{"compound": "Hf2Ru3Sb2", "space_group": "R3m", "method": "r2SCAN+rVV10", "atomic volume [Å³/atom]": 17.9}
{"compound": "NbIrZn(10-10) surface", "space_group": "P-62m", "method": "learned potential, on a structure that it relaxed and DFT didn't", "E_ads of CO (MLIP energy and geometry, no DFT relaxation) [eV]": -2.17}
{"compound": "CuCd2InS4", "space_group": "I-42m", "method": "r2SCAN", "r2SCAN-calculated ε_inf": 7.13}
{"compound": "Nd8YCr7O24", "space_group": "P-1", "method": "HSE06", "remark": "4f moments left out", "net spin moment [μB per atom]": 0.07}
{"compound": "LaAgSi2(061) surface", "space_group": "Cmcm", "method": "PBEsol", "work function [eV]": 3.82}
{"compound": "CrMo17N36", "space_group": "R3m", "method": "r2SCAN", "bulk modulus K [GPa]": 347}
{"compound": "Li3LuCl6", "space_group": "C2", "method": "DD-r2SCANH with spin-orbit coupling", "calculated band gap [eV]": 8.71}
{"compound": "NaTa3O8", "space_group": "C2/c", "method": "r2SCAN", "bulk modulus K [GPa]": 128}
{"compound": "Be26NiSe27", "space_group": "F-43m", "system": "(110) surface", "method": "r2SCAN", "ionisation energy [eV]": 6.14}
{"compound": "La2ZnBi4", "space_group": "P-4m2", "method": "r2SCAN+rVV10", "crystallographic density Dx [g/cm3]": 9.20, "formation energy with respect to competing phases [meV per atom]": -8, "E_coh [eV per atom]": 3.68, "density of states at the Fermi level [per eV per atom]": 0.32}
{"compound": "Mg3Hg2Se5", "space_group": "C2", "system": "(22-3) surface", "method": "r2SCAN+rVV10", "E_vac − E_CBM (semilocal DFT) [eV]": 4.65, "semi-local DFT ionization potential (IP) [eV]": 6.17}
{"compound": "As2Te2Se", "space_group": "R-3m", "system": "interstitial S atom", "method": "the study of a defect (r2SCAN+rVV10, against HSE06's band edges)", "E_f(defect) at EF = (EV + EC)/2 for the most favorable chemical potentials [eV]": 1.67, "ΔEf of the interstitial (EF at mid-gap, μ of the pure element) [eV]": 1.37}